Computed values

Compound, System, Functional, Result
(101)-oriented alpha-cristobalite SiO2 with 4.9 Q3 Si-OH surface sites per nm², "band of the Si-O stretch of OH bonded to In and Si (mixed with the motion of the slab's own bonds; one mode per cell) at the reacting site before the step In-O-H* + HfCl4 → In-O-HfCl3* + HCl (earlier: InMe3 binds at O-H and loses Me as CH4, then H2O replaces the grafted group's Me with OH, releasing CH4 (twice)), 1.6 nm² surface cell", GGA-PBEsol, ⟨d⟩ of the stretching bonds 1.686 Å
"fluorinated α-Al2O3(0001), with 15.3 bridging F per nm²", "band of the antisymmetric Al-F stretch of F bonded to two Al (mixed with the Al-F stretch of F bonded to two Al; the higher in wavenumber of 2 such; 2 modes per cell), 1.4 nm² surface cell", r²SCAN+rVV10, ⟨d⟩ of the stretching bonds 1.815 Å; Cartesian force constant of the bonded pair projected onto the bond axis 8.5 eV/Å²; portion of the band attributable to the stated motion 66 %